Calculated properties

## MgKCl$_3$ (Pnma, orthorhombic)
r2SCAN+rVV10 results
bulk modulus B$_0$: 37 GPa

## ScCo47Ga16 (Fmm2)
DFT-r2SCAN results
bulk modulus B$_0$: 177 GPa

## Zr3O3N2 (Cmcm)
DFT-r2SCAN results
bulk modulus B$_0$: 184 GPa

## HfAgKTe$_3$ (P2$_1$/m, monoclinic)
r2SCAN+rVV10 results
bulk modulus B$_0$: 29 GPa

## In3AlAs4 (I-42m)
r2SCAN+rVV10 results
bulk modulus B$_0$: 64 GPa

## Cu$_2$RuY$_3$ (P4/mmm, tetragonal)
DFT-r2SCAN results
bulk modulus B$_0$: 86 GPa

## V36Rh17PdC18 (P-6m2)
DFT-r2SCAN results
bulk modulus B$_0$: 257 GPa

## orthorhombic RuZrP
r2SCAN+rVV10 results
bulk modulus B$_0$: 226 GPa

## Ir$_3$Ni$_2$Sr (P6/mmm, hexagonal)
DFT-r2SCAN results
bulk modulus B$_0$: 195 GPa

## SnPd$_5$Y (P4/mmm, tetragonal)
r2SCAN+rVV10 results
bulk modulus B$_0$: 142 GPa

## V$_6$GeAs (Pm-3, cubic)
DFT-r2SCAN results
bulk modulus B$_0$: 204 GPa

## Al$_2$CaSi$_2$ (P-3m1, trigonal)
DFT-r2SCAN results
bulk modulus B$_0$: 67 GPa

## ZnAuMg (Pnma, orthorhombic)
r2SCAN+rVV10 results
bulk modulus B$_0$: 79 GPa

## CsAsBr$_4$ (C2/m, monoclinic)
r2SCAN+rVV10 results
bulk modulus B$_0$: 10 GPa

## Y4Pt3Si (Pm)
DFT-r2SCAN results
bulk modulus B$_0$: 105 GPa

## Cu4MnTe4 (C2/m)
DFT-r2SCAN results
bulk modulus B$_0$: 48 GPa